Compound	System	Functional	Remark	Initial-state N 1s binding-energy shift from the perfect crystal (mean over 4 atoms 1.6 Å from the defect's centre) [eV]	Initial-state N 1s binding-energy shift from the perfect crystal (one atom 3.2 Å from the defect's centre) [eV]	Initial-state N 1s binding-energy shift from the perfect crystal (one atom 3.3 Å from the defect's centre) [eV]	Initial-state N 1s binding-energy shift from the perfect crystal (one atom 3.4 Å from the defect's centre) [eV]
beta-Si₃N₄	substitutional boron on the silicon site (B_Si), charge -1	r2SCAN	such values missed their lab check	-0.91	-0.66	-0.62	-0.59